Calculated properties

## nickel germanate (Fd$\bar{3}$m), ferromagnetic (001) planes stacked antiferromagnetically
PBE0 results
calculated lowest direct band-gap energy E$_{dir}$: 4.384 eV
largest single-site spin moment (m$_{max}$): 1.714 Bohr magnetons
experimental value: Ni2GeO4 (spinel, Fd-3m): ordered moment = 2.2 μB (for Ni, neutron diffraction)

## rhombohedral BaTiO3 (R3m), +3% uniaxial strain along [0001], other dimensions held
GW (G0W0 from PBE) results
calculated lowest direct band-gap energy E$_{dir}$: 4.500 eV
experimental value: unstrained BaTiO3 (tetragonal, P4mm): smallest direct gap = 3.13 eV (single crystal, 298 K, from k^2 extrapolation, optical absorption edge)

## HfZrTi$_{2}$O$_{8}$ (Pmmm), under biaxial strain of +2% in the (001) plane
PBEsol results
calculated lowest direct band-gap energy E$_{dir}$: 1.788 eV

## CaPbHfTiO$_{6}$ (I$\bar{4}$), under biaxial strain of -1% in the (110) plane
PBE results
calculated lowest direct band-gap energy E$_{dir}$: 2.598 eV

## CuAu-ordered AlInAs2 (P-4m2), -0.8% uniaxial strain along [110]
HSE06 results
calculated lowest direct band-gap energy E$_{dir}$: 1.379 eV

## HfSnS$_{4}$ (P$\bar{3}$m1)
GW (G0W0 from PBE) results
calculated lowest direct band-gap energy E$_{dir}$: 2.545 eV

## corundum-type indium oxide, (0001) biaxial strain, ε$_{∥}$ = +2%, ε$_{⊥}$ = 0
HSE06@PBE results
calculated lowest direct band-gap energy E$_{dir}$: 2.430 eV
experimental value: unstrained In2O3 (cubic, Ia-3): band gap = 2.8 eV

## Ga4InAs5 (R3m)
LAK results
calculated lowest direct band-gap energy E$_{dir}$: 0.551 eV
experimental value: Ga0.8In0.2As (alloy, F-43m): band gap = 1.13 eV (film, 300 K, direct, epitaxial single crystal on (100) GaAs, n = 1e17 to 1e18 cm-3, electroreflectance)

## barium sulfite (P2$_{1}$/m)
HSE06@PBE results
calculated lowest direct band-gap energy E$_{dir}$: 5.839 eV

## GeTiO$_{4}$ (P$\bar{3}$m1), at p = 2 GPa
PBE results
remark: doubtful
calculated lowest direct band-gap energy E$_{dir}$: 2.916 eV

## Rb$_{2}$AgYCl$_{6}$ (Fm$\bar{3}$m), in the unit cell of Rb$_{2}$AgSbCl$_{6}$
PBE0@PBE results
calculated lowest direct band-gap energy E$_{dir}$: 6.594 eV

## ZrHfO$_{4}$ (I$\bar{4}$m2), under biaxial strain of +1.5% in the (001) plane
HSE06@PBE results
calculated lowest direct band-gap energy E$_{dir}$: 6.153 eV